Simulation summary

CuIn3Se5 (P1), temperature: 300, carriers: electrons, doping: 19
functional: phonons at Γ and the response to a field (r2SCAN+rVV10)
low-frequency dielectric constant used as input to AMSET: 11.8
effective PO phonon energy ħω_PO: 22 meV